crystal & theory & extent of dopant drive-in [nm] & sheet rho [Ω/sq] & slope of the dopant profile at the junction [nm/decade] & electrically active surface concentration [10¹⁹ cm⁻³] \\
\hline
heavily phosphorus-doped surface layer (2.6×10²⁰ cm⁻³, initially 35 nm deep) in silicon with 5×10¹⁸ cm⁻³ background boron after 0.0036 s of diffusion at 1150 °C & VASP (r2SCAN) with the Fermi model & 3.84 & 171 & 0.772 & 21.6 \\
20 nm of Si with 1×10²¹ cm⁻³ As on 1×10¹⁸ cm⁻³ B, after 0.1 s at 1250 °C & our DFT code (PBEsol) & 10.1 & 237 & 1.05 & 22.7 \\
48 nm of silicon doped to 7×10²⁰ cm⁻³ with phosphorus over a background indium concentration of 1×10¹⁷ cm⁻³ following a 0.001 s anneal at 1250 °C & VASP (LDA) & 6.71 & 96.8 & 0.637 & 43.1 \\